Within LAK on r2SCAN geometries, an H on metal at an O vacancy holding one H (charge +1) in amorphous In-Ga-Zn oxide (In:Ga:Zn = 1:4:1) (remark: such values missed their lab check, which had only other elements; a learned potential made the glass; some sites include a lasting rearrangement of the glass) is found to have a ²H quadrupole coupling constant magnitude C_Q averaged over the 3 sites where the ²H bonds to 1 Ga and 1 Zn of 0.087 MHz and a ²H quadrupole coupling constant magnitude C_Q averaged over the 3 sites where the ²H bonds to 1 In and 1 Ga of 0.071 MHz.
Within r2SCAN, an H on metal at an O vacancy holding two H (charge +2) in amorphous In-Ga-Zn oxide (In:Ga:Zn = 2:1:2) (remark: such values missed their lab check, which had only other elements; a learned potential made the glass; some sites aren't minima in HSE06; some sites include a lasting rearrangement of the glass) is found to have a ²H C_Q magnitude (mean of 7 sites) of 0.055 MHz, a ²H nuclear quadrupole coupling constant C_Q (absolute value, minimum over 7 sites) of 0.029 MHz, a highest absolute value of C_Q(²H) across 7 sites of 0.075 MHz and a 1σ width of the distribution of ²H quadrupolar coupling (C_Q) magnitudes over 7 sites of 0.017 MHz.
An H on metal at interstitial H (charge -1) in In-Zn-O in the amorphous phase (In:Zn at. ratio 1:3) was studied in r2SCAN (remark: such values missed their lab check, which had only other elements; a learned potential made the glass; some sites may ionize in a larger cell; some sites aren't minima in HSE06; some sites include a lasting rearrangement of the glass; most sites probably have a lower form), where its ²H C_Q magnitude (mean of 28 sites) equals 0.056 MHz, its ²H nuclear quadrupole coupling constant C_Q (absolute value, minimum over 28 sites) equals 0.026 MHz, its highest absolute value of C_Q(²H) across 28 sites equals 0.088 MHz, its 1σ width of the distribution of ²H quadrupolar coupling (C_Q) magnitudes over 28 sites equals 0.014 MHz, its ²H quadrupole coupling constant magnitude C_Q averaged over the 3 sites where the ²H bonds to 1 In and 1 Zn equals 0.069 MHz and its ²H quadrupole coupling constant magnitude C_Q averaged over the 4 sites where the ²H bonds to 1 In and 2 Zn equals 0.051 MHz.
Within r2SCAN, an H on metal at interstitial H (charge -1) in In-Zn-O in the amorphous phase (In:Zn at. ratio 1:1) (remark: such values missed their lab check, which had only other elements; a learned potential made the glass; some sites may ionize in a larger cell; some sites aren't minima in HSE06; some sites include a lasting rearrangement of the glass; most sites probably have a lower form) is found to have a ²H quadrupole coupling constant magnitude C_Q averaged over the 9 sites where the ²H bonds to 1 In and 1 Zn of 0.067 MHz, a ²H quadrupole coupling constant magnitude C_Q averaged over the 3 sites where the ²H bonds to 1 In and 2 Zn of 0.050 MHz and a magnitude of the ²H quadrupole coupling constant C_Q (e²qQ/h), mean of 5 sites bonded to 2 Zn of 0.052 MHz.
Within LAK on r2SCAN geometries, a hydroxyl's H at interstitial H (charge +1) in amorphous In-Ga-Zn oxide (In:Ga:Zn = 4:1:1) (remark: such values missed their lab check, which had only other elements; a learned potential made the glass; some sites aren't minima in HSE06; some sites include a lasting rearrangement of the glass) is found to have a ²H C_Q magnitude (mean of 30 sites) of 0.230 MHz, a ²H nuclear quadrupole coupling constant C_Q (absolute value, minimum over 30 sites) of 0.133 MHz, a highest absolute value of C_Q(²H) across 30 sites of 0.311 MHz, a 1σ width of the distribution of ²H quadrupolar coupling (C_Q) magnitudes over 30 sites of 0.048 MHz, a mean ²H abs(C_Q), 4 sites whose O is bonded to 2 In of 0.227 MHz and a ²H nuclear quadrupole coupling constant C_Q for H on O coordinated to 2 In and 1 Ga (mean absolute value, 4 sites) of 0.234 MHz.
A hydroxyl's H at interstitial H (charge +1) in amorphous In-Ga oxide (In:Ga = 1:5) was studied in r2SCAN (remark: such values missed their lab check, which had only other elements; a learned potential made the glass; some sites include a lasting rearrangement of the glass), where its ²H C_Q magnitude (mean of 32 sites) equals 0.225 MHz, its ²H nuclear quadrupole coupling constant C_Q (absolute value, minimum over 32 sites) equals 0.117 MHz, its highest absolute value of C_Q(²H) across 32 sites equals 0.291 MHz, its 1σ width of the distribution of ²H quadrupolar coupling (C_Q) magnitudes over 32 sites equals 0.048 MHz, its mean ²H abs(C_Q), 14 sites whose O is bonded to 2 Ga equals 0.229 MHz and its ²H nuclear quadrupole coupling constant C_Q for H on O coordinated to 2 In and 1 Ga (mean absolute value, 5 sites) equals 0.254 MHz.
An H on metal at an O vacancy holding one H (charge +1) in amorphous In-Zn oxide (In:Zn = 2:1) was studied in LAK on r2SCAN geometries (remark: such values missed their lab check, which had only other elements; a learned potential made the glass; some sites aren't minima in HSE06; some sites include a lasting rearrangement of the glass), where its ²H C_Q magnitude (mean of 24 sites) equals 0.054 MHz, its ²H nuclear quadrupole coupling constant C_Q (absolute value, minimum over 24 sites) equals 0.022 MHz, its highest absolute value of C_Q(²H) across 24 sites equals 0.086 MHz, its 1σ width of the distribution of ²H quadrupolar coupling (C_Q) magnitudes over 24 sites equals 0.014 MHz, its magnitude of the ²H quadrupole coupling constant C_Q (e²qQ/h), mean of 15 sites bonded to 2 In equals 0.055 MHz and its ²H quadrupole coupling constant magnitude C_Q averaged over the 3 sites where the ²H bonds to 2 In and 1 Zn equals 0.039 MHz.
A hydroxyl's H at an O vacancy holding two H (charge +2) in Ga-Zn-O in the amorphous phase (Ga:Zn at. ratio 2:1) was studied in LAK on r2SCAN geometries (remark: such values missed their lab check, which had only other elements; a learned potential made the glass; some sites include a lasting rearrangement of the glass), where its ²H C_Q magnitude (mean of 8 sites) equals 0.251 MHz, its ²H nuclear quadrupole coupling constant C_Q (absolute value, minimum over 8 sites) equals 0.176 MHz, its highest absolute value of C_Q(²H) across 8 sites equals 0.288 MHz and its 1σ width of the distribution of ²H quadrupolar coupling (C_Q) magnitudes over 8 sites equals 0.041 MHz.
An H on metal at an O vacancy holding one H (charge +1) in In-Zn-O in the amorphous phase (In:Zn at. ratio 5:1) was studied in LAK on r2SCAN geometries (remark: such values missed their lab check, which had only other elements; a learned potential made the glass; some sites include a lasting rearrangement of the glass), where its ²H C_Q magnitude (mean of 21 sites) equals 0.048 MHz, its ²H nuclear quadrupole coupling constant C_Q (absolute value, minimum over 21 sites) equals 0.014 MHz, its highest absolute value of C_Q(²H) across 21 sites equals 0.081 MHz, its 1σ width of the distribution of ²H quadrupolar coupling (C_Q) magnitudes over 21 sites equals 0.014 MHz, its magnitude of the ²H quadrupole coupling constant C_Q (e²qQ/h), mean of 10 sites bonded to 2 In equals 0.050 MHz and its magnitude of the ²H quadrupole coupling constant C_Q (e²qQ/h), mean of 4 sites bonded to 3 In equals 0.045 MHz.
Within HSE06 on r2SCAN geometries, a hydroxyl's H at interstitial H (charge -1; with two electrons trapped on metals) in In-Ga-O in the amorphous phase (In:Ga at. ratio 2:1) (remark: such values missed their lab check, which had only other elements; a learned potential made the glass; most sites may ionize in a larger cell; some sites aren't minima in HSE06; some sites include a lasting rearrangement of the glass; most sites are probably less stable than at charge +1) is found to have a mean ²H abs(C_Q), 14 sites whose O is bonded to 3 In of 0.237 MHz and a ²H nuclear quadrupole coupling constant C_Q for H on O coordinated to 1 In and 1 Ga (mean absolute value, 4 sites) of 0.248 MHz.
Within LAK on r2SCAN geometries, an H on metal at interstitial H (charge -1) in amorphous In-Ga-Zn oxide (In:Ga:Zn = 2:3:1) (remark: such values missed their lab check, which had only other elements; a learned potential made the glass; some sites aren't minima in HSE06; some sites include a lasting rearrangement of the glass; most sites probably have a lower form) is found to have a ²H C_Q magnitude (mean of 32 sites) of 0.064 MHz, a ²H nuclear quadrupole coupling constant C_Q (absolute value, minimum over 32 sites) of 0.029 MHz, a highest absolute value of C_Q(²H) across 32 sites of 0.100 MHz, a 1σ width of the distribution of ²H quadrupolar coupling (C_Q) magnitudes over 32 sites of 0.019 MHz, a magnitude of the ²H quadrupole coupling constant C_Q (e²qQ/h), mean of 3 sites bonded to 1 Ga of 0.083 MHz and a ²H quadrupole coupling constant magnitude C_Q averaged over the 5 sites where the ²H bonds to 1 Ga and 1 Zn of 0.077 MHz.
Within LAK on r2SCAN geometries, a hydroxyl's H at an O vacancy holding two H (charge +2) in a-In–Ga–Zn–O with cation ratio In:Ga:Zn = 3:1:1 (remark: such values missed their lab check, which had only other elements; a learned potential made the glass; some sites include a lasting rearrangement of the glass) is found to have a ²H C_Q magnitude (mean of 8 sites) of 0.242 MHz, a ²H nuclear quadrupole coupling constant C_Q (absolute value, minimum over 8 sites) of 0.202 MHz, a highest absolute value of C_Q(²H) across 8 sites of 0.286 MHz and a 1σ width of the distribution of ²H quadrupolar coupling (C_Q) magnitudes over 8 sites of 0.033 MHz.
A hydroxyl's H at interstitial H (charge +1) in In-Zn-O in the amorphous phase (In:Zn at. ratio 1:5) was studied in r2SCAN (remark: such values missed their lab check, which had only other elements; a learned potential made the glass; some sites include a lasting rearrangement of the glass), where its ²H C_Q magnitude (mean of 27 sites) equals 0.224 MHz, its ²H nuclear quadrupole coupling constant C_Q (absolute value, minimum over 27 sites) equals 0.129 MHz, its highest absolute value of C_Q(²H) across 27 sites equals 0.306 MHz, its 1σ width of the distribution of ²H quadrupolar coupling (C_Q) magnitudes over 27 sites equals 0.056 MHz, its ²H nuclear quadrupole coupling constant C_Q for H on O coordinated to 1 In and 2 Zn (mean absolute value, 6 sites) equals 0.218 MHz and its mean ²H abs(C_Q), 19 sites whose O is bonded to 3 Zn equals 0.228 MHz.
Within r2SCAN, a hydroxyl's H at an O vacancy holding two H (charge +2) in amorphous Ga2O3 (remark: such values missed their lab check, which had only other elements; a learned potential made the glass) is found to have a ²H C_Q magnitude (mean of 8 sites) of 0.205 MHz, a ²H nuclear quadrupole coupling constant C_Q (absolute value, minimum over 8 sites) of 0.127 MHz, a highest absolute value of C_Q(²H) across 8 sites of 0.263 MHz and a 1σ width of the distribution of ²H quadrupolar coupling (C_Q) magnitudes over 8 sites of 0.049 MHz.